Computed values

- rhombohedral Bi (space group R-3m): HSE06 lowest optical-branch frequency at the BZ center (negative for an imaginary mode) 92.42 cm-1
- Sr2ZnPAs (space group Cmc21): r²SCAN calculated direct band gap 0.908 eV
- Hf3ZrO8 (space group P-4m2), -2.25% biaxial strain in the (100) plane, other dimensions held: TM strain energy per atom 17.17 meV per atom, mean in-plane stress σ$_{∥}$ (positive = tensile) -11.19 GPa
- HgGeF$_{6}$ (space group R$\bar{3}$, rhombohedral): vdW-DF2 (remark: without LO-TO splitting) top zone-centre optical mode 554 cm-1